Computed values

[r2SCAN] HgBiLiF6 (P-31c, trigonal): energy above hull = 64 meV/atom, cohesive energy = 3.41 eV/atom, density = 6.74 g/cm³, formation energy with spin-orbit coupling = -2.267 eV/atom
[HSE06] Np2CaRb3O9 (P-3m1, trigonal): theoretical band gap = 2.29 eV